(100) AuBa2 surface (space group I4/mcm), film thickness 11.8 Å by DFT-HSE06 (remark: doubtful: it includes the strain energy of another functional's geometry) → surface energy 0.2 J/m²
(110) Mo4NbW2 surface (space group Fmmm), film thickness 5.1 Å by DFT-HSE06 (remark: doubtful: it includes the strain energy of another functional's geometry) → surface energy 3.4 J/m²
(100) Bi2CaIn3 surface (space group C2/c), film thickness 10.6 Å by r²SCAN+SOC (remark: doubtful: it includes the strain energy of another functional's geometry) → surface energy 0.4 J/m²
(110) AlSiY surface (space group I41md), film thickness 7.2 Å by SOGGA (remark: doubtful: it includes the strain energy of another functional's geometry) → surface energy 1.4 J/m²
(010) PdRh5Y6 surface (space group Cmmm), film thickness 7.2 Å by PET-OMat-S (machine-learned potential) → surface energy 1.2 J/m²
(100) Au2CaSi2 surface (space group I4/mmm), film thickness 6.5 Å by DFT-PBEsol → surface energy 1.1 J/m²
SrIrCuZn (space group R3m), (11-20) surface, 10.7 Å film by optB88-vdW (remark: doubtful: it includes the strain energy of another functional's geometry) → surface energy 1.1 J/m²
(110) MnTa3 surface (space group P4/mmm), film thickness 4.4 Å by MACE-MPA-0 (machine-learned potential) → surface energy 2.4 J/m²
(101) Ba4CaZn surface (space group P4/mmm), film thickness 8.0 Å by AM05 → surface energy 0.7 J/m²
(001) scheelite-type scandium vanadate surface, film thickness 5.3 Å by DFT-HSE06 → surface energy 0.5 J/m²
(110) BiCaClO2 surface (space group P21/m), film thickness 10.2 Å by MACE-MPA-0 (machine-learned potential) → surface energy 0.4 J/m²
(111) PuRh3 surface (space group Pm-3m), film thickness 4.5 Å by DFT-r2SCAN → surface energy 1.9 J/m²
ScCu4P2 (space group R-3m), (11-20) surface, 3.9 Å film by DFT (LDA) (remark: doubtful: it includes the strain energy of another functional's geometry) → surface energy 1.6 J/m²
(101) Ag4MgPd5 surface (space group P4/mmm), film thickness 6.2 Å by EAM (force field) → surface energy 1.2 J/m²
(010) Al2AsSb surface (space group R-3m), film thickness 9.5 Å by DFT-PBEsol → surface energy 0.8 J/m²
(010) Cs2LiSb surface (space group Cmcm), film thickness 21.8 Å by SG4 (remark: doubtful: it includes the strain energy of another functional's geometry) → surface energy 0.4 J/m²
(100) Ca2PSb2Sc2 surface (space group I4/mmm), film thickness 4.8 Å by r²SCAN+SOC (remark: doubtful: it includes the strain energy of another functional's geometry) → surface energy 0.6 J/m²
(110) RhRuTi2 surface (space group Fm-3m), film thickness 10.8 Å by WC (remark: doubtful: it includes the strain energy of another functional's geometry) → surface energy 2.2 J/m²
(11-20) MgPbSe2 surface (space group R3m), film thickness 6.0 Å by DFT-r2SCAN → surface energy 0.4 J/m²
(001) Ge3Y2 surface (space group Immm), film thickness 12.5 Å by PET-OMat-S (machine-learned potential) → surface energy 1.4 J/m²
(110) AuZnZr2 surface (space group P4/mmm), film thickness 4.4 Å by PET-MAD-S 1.6 (machine-learned potential) → surface energy 1.7 J/m²
(10-11) Ga2InLa4 surface (space group R-3m), film thickness 4.5 Å by r²SCAN+SOC → surface energy 0.8 J/m²
(100) CaGePRh2 surface (space group I4mm), film thickness 10.1 Å by DFT-r2SCAN → surface energy 1.4 J/m²
Zr6Ru5Pd (space group Immm), (001) surface, 20.7 Å film by WC (remark: doubtful: it includes the strain energy of another functional's geometry) → surface energy 2.2 J/m²